Calculations on a (001) film of Ir2Rh (about 11 Å thick, with Ag for the outermost Rh) with DFT (r2SCAN) yield a work function of 5.12 eV. Calculations on the (100) surface of CaAg2Sn (Pmmn) (12.2 Å film) with v2-sregTM yield a work function of 3.79 eV. Calculations on Zn substituting for Al (10-fold site) in ScV4Al8 (I4/mmm) (1 in 16) with r²SCAN+SOC yield a substitution energy of 0.67 eV. Calculations on LiAgAl₂S₄ (No. 82) with DFT (r2SCAN) yield a bulk modulus of 58 GPa. Calculations on Ba3CaSr2Fe2O12 (P-4) with DFT (PBEsol) yield a largest spin moment on one atom of 2.267 μB. With mBEEF, we obtain for Ge substituting for Si (site 1 of 2) in Hf2MoPtSi2 (Pmc21) (1 in 8) (remark: doubtful: it includes the strain energy of another functional's geometry) a substitution energy of 0.18 eV. With HSEsol, we obtain for a (100) slab of MgZnSe₂ (No. 31) (6.1 Å thick) an ionization potential of 6.49 eV. With BEEF-vdW, we obtain for PtNi₂ (No. 12) a density of states within about 0.4 eV of the Fermi level of 1.428 states/eV per atom, a spin polarisation near the Fermi level of -50.79 % and a largest spin moment on one atom of 0.694 μB. Calculations on a boron-on-carbon substitution (BC) (site 1 of 2) in β-Nb₂C (with 8.33% boron) with DFT (r2SCAN) yield a lattice constant a of 5.442 Å, a lattice constant c of 4.961 Å, a mean distance from the doped site to its 6 nearest neighbours of 2.253 Å and a change in volume per atom of 0.681 %. With DFT (r2SCAN), we obtain for InAlPSb (No. 156) an energy of formation of -0.26 eV per atom. With vdW-DF2, we obtain for a (101) slab of Ba₅Ca (No. 123) (13.7 Å thick) a density of states within about 0.2 eV of the Fermi level of 1.604 states/eV per atom. With r²SCAN+rVV10, we obtain for Cd substituting for Nb in LiNbO2 (P63/mmc) (1 in 8) (remark: doubtful) a net spin moment of the cell of 0.214 μB and a largest spin moment on one atom of 0.030 μB. Calculations on NiPtAg₄Cu₁₀ (No. 6) with SevenNet-l3i5 (machine-learned potential) yield a transverse speed of sound in a polycrystal of 1.872 km/s and an elastic Debye temperature of 262.8 K. Calculations on a neutral nitrogen interstitial (Nᵢ) in Sr₂PtPd₃Si₄ (No. 21) (30-atom simulation cell, with respect to the elemental phases) with hybrid DFT (HSE06) (remark: doubtful: it includes the strain energy of another functional's geometry) yield a defect formation energy of 0.19 eV. Calculations on a (100) slab of MgAl₂GeO₆ (No. 15) (7.9 Å thick) with DFT (r2SCAN) yield an ionization potential of 7.68 eV. Calculations on Au₃Ag₆In₂ (No. 12) with hybrid DFT (HSE06) yield a density of states within about 0.4 eV of the Fermi level of 0.237 states/eV per atom.